At the GFN1-xTB (tight binding) level, GaAs (P63/mmc) (under 1.5 GPa) shows a c44 of 5.72 GPa and a Poisson's ratio (Voigt–Reuss–Hill average) of 0.322. Experiment gives GaAs (F-43m) at ambient pressure a Poisson's ratio of 0.24. At the EAM (force field) level, Mo2Co (I4/mcm) shows a c44 of 131.9 GPa, a Poisson's ratio (Voigt–Reuss–Hill average) of 0.284, a longitudinal sound speed in the polycrystalline material of 6.593 km s⁻¹, a polycrystalline shear wave velocity of 3.618 km s⁻¹ and a Debye temperature from elastic constants of 494.5 K. According to PET-OMat-S (machine-learned potential), TiCrCN (R3m) (remark: not the ground state) has a c44 of 84.28 GPa, a Poisson's ratio (Voigt–Reuss–Hill average) of 0.291, a longitudinal sound speed in the polycrystalline material of 8.015 km s⁻¹, a polycrystalline shear wave velocity of 4.352 km s⁻¹ and a Debye temperature from elastic constants of 684.8 K. According to PET-MAD-S 1.6 (machine-learned potential), BAl2As3 (P3m1) has a c44 of 48.24 GPa. At the DFT-PBEsol level, VRuSi (F-43m) shows a c44 of 47.45 GPa. According to PET-OMat-S (machine-learned potential), BaCrSb2 (I4/mmm) (remark: not the ground state) has a c44 of 22.48 GPa, a Poisson's ratio (Voigt–Reuss–Hill average) of 0.272, a longitudinal sound speed in the polycrystalline material of 3.214 km s⁻¹, a polycrystalline shear wave velocity of 1.798 km s⁻¹ and a Debye temperature from elastic constants of 189.4 K. According to PET-MAD-S 1.6 (machine-learned potential), In2GaP3 (I-4m2) has a c44 of 49.47 GPa, a Poisson's ratio (Voigt–Reuss–Hill average) of 0.271, a Vickers hardness HV from an empirical formula of 5.589 GPa, a longitudinal sound speed in the polycrystalline material of 5.085 km s⁻¹, a polycrystalline shear wave velocity of 2.848 km s⁻¹ and a Debye temperature from elastic constants of 328.1 K. According to PET-OMat-S (machine-learned potential), MnPt5Ni6 (P4/mmm) has a c44 of 106.6 GPa, a Poisson's ratio (Voigt–Reuss–Hill average) of 0.322, a longitudinal sound speed in the polycrystalline material of 4.566 km s⁻¹, a polycrystalline shear wave velocity of 2.338 km s⁻¹ and a Debye temperature from elastic constants of 330.6 K. At the SevenNet-l3i5 (machine-learned potential) level, SiTiN2 (R-3m) shows a c44 of 165.7 GPa. According to GFN1-xTB (tight binding), In3PAs2 (P63mc) has a c44 of 13.17 GPa, a Poisson's ratio (Voigt–Reuss–Hill average) of 0.370, a Vickers hardness HV from an empirical formula of 2.482 GPa, a longitudinal sound speed in the polycrystalline material of 3.886 km s⁻¹, a polycrystalline shear wave velocity of 1.764 km s⁻¹ and a Debye temperature from elastic constants of 196.1 K. At the PET-OMat-S (machine-learned potential) level, RhCo2Ni (P3m1) shows a c44 of 80.20 GPa, a Poisson's ratio (Voigt–Reuss–Hill average) of 0.282, a longitudinal sound speed in the polycrystalline material of 5.756 km s⁻¹, a polycrystalline shear wave velocity of 3.169 km s⁻¹ and a Debye temperature from elastic constants of 461.3 K. According to MACE-MPA-0 (machine-learned potential), Sr2PbTiO6 (P4/mmm) has a c44 of 60.84 GPa. At the PBEsol+D3(BJ) level, purple plague (AuAl2) shows a c44 of 53.98 GPa, a Poisson's ratio (Voigt–Reuss–Hill average) of 0.346, a longitudinal sound speed in the polycrystalline material of 4.797 km s⁻¹, a polycrystalline shear wave velocity of 2.327 km s⁻¹ and a Debye temperature from elastic constants of 299.4 K. When AuAl2 (Fm-3m) is measured, the Debye temperature is 192 K (from 197Au recoil-free fraction, Mössbauer recoil-free fraction). At the DFT-PBEsol level, Ti (Fm-3m) shows a c44 of 60.25 GPa. At the MACE-MPA-0 (machine-learned potential) level, ZrTi3TaN5 (I4mm) shows a c44 of 89.92 GPa. According to PET-OMat-S (machine-learned potential), Co3PtSi4 (R3) has a c44 of 70.68 GPa, a Poisson's ratio (Voigt–Reuss–Hill average) of 0.337, a longitudinal sound speed in the polycrystalline material of 5.997 km s⁻¹, a polycrystalline shear wave velocity of 2.971 km s⁻¹ and a Debye temperature from elastic constants of 435.9 K.